ScIn2N3 in P-3m1, -1.5% biaxial strain in the (0001) plane / r2SCAN / volume: 12.0 Å³ per atom